First-principles data

With HSE06, we obtain for Ho2(BF4)3F3 (C2) a ΔH_f of -3.51 eV atom⁻¹.
With r2SCAN, we obtain for Ba2CoO4 (Cmcm) a magnetic moment of 0.00 μB/atom.